## CsUO5SeCl (P2_1/c)
r2SCAN shifted to the HSE06 gap results
refractive index at 589 nm (along c): 1.73
refractive index at 589 nm (along b): 1.77
refractive index at 589 nm (perpendicular to the bc plane): 1.81

## BaCo2Sn2O7 (C2/m)
r2SCAN+U shifted to the HSE06 gap results
refractive index at 589 nm (nearly perpendicular to the ab plane): 2.08
refractive index at 589 nm (at 5° from a): 2.09
refractive index at 589 nm (along b): 2.10

## UK5O6 (C2/m)
r2SCAN shifted to the HSE06 gap results
refractive index at 589 nm (along b): 1.81
refractive index at 589 nm (at 4° from a): 1.82
refractive index at 589 nm (nearly perpendicular to the ab plane): 2.32

## Ag6TeS2 (C2/c)
r2SCAN shifted to the HSE06 gap results
refractive index at 589 nm (nearly perpendicular to the bc plane): 3.80
refractive index at 589 nm (at 5° from c): 4.01
refractive index at 589 nm (along b): 4.20

## H5As3O10 (P-1)
r2SCAN+rVV10 shifted to the HSE06 gap results
refractive index at 589 nm (at 57° from b): 1.69
refractive index at 589 nm (at 30° from c): 1.72
refractive index at 589 nm (at 29° from a): 1.76

## BaLuCo4O7 (Cc)
r2SCAN+U shifted to the HSE06 gap results
refractive index at 589 nm (at 14° from c): 2.32
refractive index at 589 nm (along b): 2.40
refractive index at 589 nm (at 14° from a): 2.68

## VNa3OS3 (Cmc2_1)
r2SCAN shifted to the HSE06 gap results
refractive index at 589 nm (along a): 2.45
refractive index at 589 nm (along b): 2.40
refractive index at 589 nm (along c): 2.04

## GdRbSe2 (R-3m)
r2SCAN+rVV10 shifted to the HSE06 gap results
refractive index at 589 nm (across c): 2.49
refractive index at 589 nm (along c): 2.33

## NpPb2TlBr8 (P2/m)
r2SCAN+rVV10 shifted to the HSE06 gap results
refractive index at 589 nm (at 15° from c): 2.04
refractive index at 589 nm (along b): 2.08
refractive index at 589 nm (at 16° from a): 2.09

## SnMg2Cl6 (P-31m)
r2SCAN+rVV10 shifted to the HSE06 gap results
refractive index at 589 nm (across c): 1.96
refractive index at 589 nm (along c): 1.97

## C20H24BrNO3 (P1)
r2SCAN+rVV10 shifted to the HSE06 gap results
refractive index at 589 nm (at 49° from b): 1.59
refractive index at 589 nm (at 46° from c): 1.73
refractive index at 589 nm (at 47° from c): 1.97

## Hg2SIBr (C2/m)
r2SCAN+rVV10 shifted to the HSE06 gap results
refractive index at 589 nm (at 34° from c): 2.45
refractive index at 589 nm (along b): 2.65
refractive index at 589 nm (at 55° from a): 2.76

## VRh2Na3Se6 (C2/m)
r2SCAN shifted to the HSE06 gap results
refractive index at 589 nm (nearly perpendicular to the ab plane): 3.04
refractive index at 589 nm (along b): 3.05
refractive index at 589 nm (at 5° from a): 3.17

## PdK2Br2Cl2 (Cmmm)
r2SCAN+rVV10 shifted to the HSE06 gap results
refractive index at 589 nm (along a): 2.01
refractive index at 589 nm (along b): 1.90
refractive index at 589 nm (along c): 1.66

## C10H6N2O4 (P-1)
r2SCAN+rVV10 shifted to the HSE06 gap results
refractive index at 589 nm (at 27° from a): 1.54
refractive index at 589 nm (at 33° from b): 2.26
refractive index at 589 nm (at 57° from c): 2.52

## GaIn2TlSe4 (I222)
r2SCAN shifted to the HSE06 gap+SOC results
refractive index at 589 nm (along a): 3.72
refractive index at 589 nm (along b): 3.75
refractive index at 589 nm (along c): 3.70